Task: estimate the r2SCAN+rVV10 result for a surface Ru atom (bonded to 9 Ru, and to N of the adsorbate; level with the adsorbate-free surface's top heavy atom) beside intact adsorbed 1,2,4-triazole on adsorbate-free Ru (0001) facet (coverage 0.99 per nm²).
Answer: shortest bond length Ru-Ru 2.56 Å, longest bond length Ru-Ru 2.78 Å and bond length Ru-N (to the adsorbate) 2.12 Å